First-principles data

Bi2ScSbTe6 (#6); DFT-LDA; harmonic mean of the directional hole effective masses: 0.123 mₑ
Ta2Se5 (#59), -2% biaxial strain in the (001) plane; rVV10; harmonic mean of the directional hole effective masses: 0.543 mₑ; elastic strain energy: 4.532 meV/atom; mean in-plane stress (negative in compression): -1.126 GPa
Cd2SbPO6 (Cmcm); DFT (PBEsol) (remark: doubtful); harmonic mean of the directional hole effective masses: 2.201 mₑ
C6H5BrN2 (#2), at 1 GPa; HSE06+D3 (remark: doubtful); harmonic mean of the directional hole effective masses: 3.729 mₑ
Cu2MgSiSSe3 (#8); LMBJ; harmonic mean of the directional hole effective masses: 0.732 mₑ
C17H22B10 (#2), at 2 GPa; r2SCAN+D3(BJ)-ATM; harmonic mean of the directional hole effective masses: 3.240 mₑ
CaTl2Se2O8 (#166), on the lattice of SrTl2Se2O8; SOGGA; harmonic mean of the directional hole effective masses: 1.810 mₑ
K4Ag3AuZr2S8 (#5), +1.6% uniaxial strain along [001]; DFT (r2SCAN) (remark: doubtful); harmonic mean of the directional hole effective masses: 0.780 mₑ
PbI2, isolated sheet, +1% biaxial strain in its plane; DFT-LDA; harmonic mean of the directional hole effective masses: 0.971 mₑ
Cs2La2TeSe3 (P3m1); DFT (PBEsol); harmonic mean of the directional hole effective masses: 0.704 mₑ
La3CuSnSe7 (#173); DFT (r2SCAN); harmonic mean of the directional hole effective masses: 0.939 mₑ
BaPbF6 (#148); DFT (PBEsol) (remark: doubtful: two programs disagree under PBEsol); harmonic mean of the directional hole effective masses: 9.101 mₑ; polycrystalline Poisson's ratio ν (Hill average): 0.244
InAsO4 (#14); DFT-LDA; harmonic mean of the directional hole effective masses: 1.601 mₑ
Cs2Hg2S3 (#12); DFT (r2SCAN); harmonic mean of the directional hole effective masses: 0.621 mₑ
InAl5P2As4 (#156), at 1.5 GPa; DFT-LDA; harmonic mean of the directional hole effective masses: 0.272 mₑ
Sr4N2FI (#166); DFT (r2SCAN) (remark: doubtful); harmonic mean of the directional hole effective masses: 3.085 mₑ
BaAgNaSe2 (#67), on the lattice of BaAgCuSe2; r2SCAN+D3(BJ); harmonic mean of the directional hole effective masses: 0.559 mₑ
AgAuZnSiS4 (#82), -1% biaxial strain in the (001) plane; GLLB-SC; harmonic mean of the directional hole effective masses: 1.006 mₑ
P4S9 (#14), +1% uniaxial strain along [100]; rVV10; harmonic mean of the directional hole effective masses: 3.382 mₑ; elastic strain energy: 0.077 meV/atom; axial stress under uniaxial loading (tensile positive): 0.111 GPa
RbIBr2 (#166); hybrid DFT (HSE06) (remark: doubtful); harmonic mean of the directional hole effective masses: 2.112 mₑ
wurtzite CdTe (P63mc), +1.6% biaxial strain in the (10-10) plane, other dimensions held; DFT (PBEsol); harmonic mean of the directional hole effective masses: 0.163 mₑ; elastic strain energy: 4.534 meV/atom; mean in-plane stress (negative in compression): 1.418 GPa [measured: unstrained CdTe (F-43m): hole mass 0.72 m_e]
Ba2ZnO3 (#71), -1% uniaxial strain along [100]; hybrid DFT (HSE06) (remark: doubtful); harmonic mean of the directional hole effective masses: 1.550 mₑ
antifluorite Mg2C, -2.25% biaxial strain in the (001) plane, other dimensions held; optB88-vdW; harmonic mean of the directional hole effective masses: 0.664 mₑ
InAl3As2P2 (Pm); vdW-DF2; harmonic mean of the directional hole effective masses: 0.283 mₑ
CsKIn2F6 (#146), +2.4% biaxial strain in the (10-10) plane, other dimensions held; DFT (r2SCAN) (remark: doubtful); harmonic mean of the directional hole effective masses: 1.834 mₑ
LiGe2P3 (#9); DFT (PBEsol) (remark: doubtful: it relaxed to a cell whose proportions differ from the given one's by over 8%); harmonic mean of the directional hole effective masses: 0.250 mₑ; energy relative to the Imm2 ordering: -6.131 meV/atom
Ga2Al2PAs3 (#156), +2% uniaxial strain along [0001], other dimensions held; SCAN; harmonic mean of the directional hole effective masses: 0.202 mₑ; elastic strain energy: 4.588 meV/atom; axial stress under uniaxial loading (tensile positive): 3.256 GPa
AgCNTe (Pnnm); HLE17; harmonic mean of the directional hole effective masses: 0.639 mₑ; optical transition energy (median): 5.956 eV
CsTaAs2O8 (#12), +0.5% biaxial strain in the (010) plane; DFT (r2SCAN) (remark: doubtful); harmonic mean of the directional hole effective masses: 4.208 mₑ
C16H4F6P2Se2 (P-1); optB88-vdW; harmonic mean of the directional hole effective masses: 2.682 mₑ
CSe2 (#136); MS2 (remark: doubtful); harmonic mean of the directional hole effective masses: 0.980 mₑ
Y2Si2O7 (#11), -0.5% biaxial strain in the (010) plane; DFT (r2SCAN) (remark: doubtful); harmonic mean of the directional hole effective masses: 4.314 mₑ